First-principles data

Crystal & System & Method & Remark & Result \\
\hline
amorphous In-Ga oxide (In:Ga = 2:1) & Ga atom (bonded to 4 O; 2.82 Å from the defect) at interstitial H (charge +1; as a hydroxyl; nearest metals In at 2.5 Å, Ga at 2.6 Å, In at 2.6 Å, Ga at 2.8 Å and In at 2.8 Å) & LAK on r2SCAN geometries & such values missed their lab check; a learned potential made the glass & C_Q (e²qQ/h) of ⁷¹Ga 14.0 MHz \\
Ga₂O₃ with an amorphous structure & Ga atom (bonded to 4 O at 1.83 to 1.90 Å), defect-free, quenched sample 8 & LAK on r2SCAN geometries & such values missed their lab check; a learned potential made the glass & C_Q (e²qQ/h) of ⁷¹Ga 12.3 MHz \\
a-In–Ga–Zn–O with cation ratio In:Ga:Zn = 4:1:1 & Ga atom (bonded to 4 O; 2.97 Å from the defect) at interstitial H (charge -1; as H on metal; nearest metals Zn at 1.6 Å, In at 1.9 Å, Ga at 2.8 Å, In at 2.9 Å and Ga at 3.0 Å) & HSE06 on r2SCAN geometries & such values missed their lab check; a learned potential made the glass; usually not the lowest form at this charge; includes a lasting rearrangement of the glass; the sign means little, as η is near 1 & C_Q (e²qQ/h) of ⁷¹Ga 16.4 MHz \\
amorphous ternary oxide containing indium and gallium in a mole ratio of 1 to 5 & Ga atom (bonded to 4 O at 1.82 to 1.89 Å) (the 3rd highest in coupling of 5 such), defect-free, quenched sample 6 & LAK on r2SCAN geometries & such values missed their lab check; a learned potential made the glass & C_Q (e²qQ/h) of ⁷¹Ga -13.0 MHz \\
amorphous Ga-Zn oxide (Ga:Zn = 2:1) & Ga atom (bonded to 4 O; 3.16 Å from the defect) at interstitial H (charge -1; as a hydroxyl; nearest metals Ga at 2.4 Å, Ga at 2.6 Å, Ga at 2.8 Å, Ga at 2.9 Å and Ga at 3.1 Å) & LAK on r2SCAN geometries & such values missed their lab check; a learned potential made the glass; metals trap two of the electrons & C_Q (e²qQ/h) of ⁷¹Ga 18.0 MHz \\
amorphous ternary oxide containing gallium and zinc in a mole ratio of 5 to 1 & Ga atom (bonded to 5 O; 2.59 Å from the defect) at an O vacancy (charge +2; the missing O was bonded to 3 Ga; nearest metals Ga at 2.6 Å, Ga at 2.7 Å, Ga at 2.8 Å, Ga at 3.0 Å and Ga at 3.4 Å) & LAK on r2SCAN geometries & such values missed their lab check; a learned potential made the glass & C_Q (e²qQ/h) of ⁷¹Ga 34.9 MHz \\
a-In–Ga–Zn–O with cation ratio In:Ga:Zn = 1:4:1 & Ga atom (bonded to 4 O at 1.84 to 1.93 Å), defect-free, quenched sample 4 & r2SCAN with semicore states & such values missed their lab check; a learned potential made the glass; the sign means little, as η is near 1 & C_Q (e²qQ/h) of ⁷¹Ga -18.2 MHz \\
a-In–Ga–Zn–O with cation ratio In:Ga:Zn = 1:2:1 & Ga atom (bonded to 4 O; 3.27 Å from the defect) at interstitial H (charge +1; as a hydroxyl; nearest metals Ga at 2.3 Å, Ga at 2.6 Å, In at 2.7 Å, Ga at 2.8 Å and In at 3.0 Å) & r²SCAN & such values missed their lab check; a learned potential made the glass & C_Q (e²qQ/h) of ⁷¹Ga 23.9 MHz; asymmetry ηQ of the quadrupole coupling tensor 0.74 \\
a-In–Ga–Zn–O with cation ratio In:Ga:Zn = 3:2:1 & Ga atom (bonded to 4 O at 1.81 to 1.86 Å), defect-free, quenched sample 3 & r2SCAN with semicore states & such values missed their lab check; a learned potential made the glass & C_Q (e²qQ/h) of ⁷¹Ga -13.6 MHz \\
amorphous ternary oxide containing indium and gallium in a mole ratio of 1 to 2 & Ga atom (bonded to 5 O; 3.64 Å from the defect) at an O vacancy holding one H (charge +1; as H on metal; the missing O was bonded to 3 Ga; nearest metals Ga at 1.9 Å, Ga at 1.9 Å, Ga at 2.6 Å, In at 3.2 Å and Ga at 3.3 Å) & HSE06 on r2SCAN geometries & such values missed their lab check; a learned potential made the glass & C_Q (e²qQ/h) of ⁷¹Ga -17.7 MHz \\
amorphous ternary oxide containing gallium and zinc in a mole ratio of 1 to 1 & Ga atom (bonded to 4 O; 2.77 Å from the defect) at interstitial H (charge -1; as a hydroxyl; nearest metals Zn at 2.3 Å, Zn at 2.5 Å, Zn at 2.6 Å, Zn at 2.6 Å and Ga at 2.8 Å) & r²SCAN & such values missed their lab check; a learned potential made the glass; metals trap two of the electrons; the sign means little, as η is near 1 & C_Q (e²qQ/h) of ⁷¹Ga -8.3 MHz; asymmetry ηQ of the quadrupole coupling tensor 0.93 \\
a-In–Ga–Zn–O with cation ratio In:Ga:Zn = 3:1:1 & Ga atom (bonded to 4 O; 3.89 Å from the defect) at an O vacancy (charge +2; the missing O was bonded to 2 In and 1 Ga; nearest metals Ga at 2.1 Å, In at 2.2 Å, In at 2.3 Å, In at 3.1 Å and Zn at 3.4 Å) & LAK on r2SCAN geometries & such values missed their lab check; a learned potential made the glass & C_Q (e²qQ/h) of ⁷¹Ga -16.5 MHz \\
a-In–Ga–Zn–O with cation ratio In:Ga:Zn = 2:3:1 & Ga atom (bonded to 4 O; 3.73 Å from the defect) at an O vacancy (charge 0; the missing O was bonded to 1 In, 1 Ga and 1 Zn; nearest metals In at 1.8 Å, Ga at 2.0 Å, Zn at 2.2 Å, In at 3.3 Å and In at 3.5 Å) & LAK on r2SCAN geometries & such values missed their lab check; a learned potential made the glass; includes a lasting rearrangement of the glass; the sign means little, as η is near 1 & C_Q (e²qQ/h) of ⁷¹Ga 12.6 MHz \\
amorphous ternary oxide containing gallium and zinc in a mole ratio of 1 to 2 & Ga atom (bonded to 4 O at 1.83 to 2.05 Å), defect-free, quenched sample 7 & r2SCAN with semicore states & such values missed their lab check; a learned potential made the glass & C_Q (e²qQ/h) of ⁷¹Ga 28.7 MHz \\
a-In–Ga–Zn–O with cation ratio In:Ga:Zn = 3:1:2 & Ga atom (bonded to 4 O; 3.39 Å from the defect) at an O vacancy holding two H (charge 0; as two H on metals; the missing O was bonded to 4 In; nearest metals In at 2.1 Å, In at 2.2 Å, In at 2.5 Å, In at 2.5 Å and Ga at 3.6 Å) & LAK on r2SCAN geometries & such values missed their lab check; a learned potential made the glass & C_Q (e²qQ/h) of ⁷¹Ga 9.3 MHz \\
amorphous ternary oxide containing indium and gallium in a mole ratio of 1 to 1 & Ga atom (bonded to 4 O; 3.88 Å from the defect) at interstitial H (charge +1; as a hydroxyl; nearest metals In at 2.7 Å, In at 2.7 Å, In at 2.8 Å, Ga at 3.0 Å and Ga at 3.4 Å) & HSE06 on r2SCAN geometries & such values missed their lab check; a learned potential made the glass & C_Q (e²qQ/h) of ⁷¹Ga 13.2 MHz \\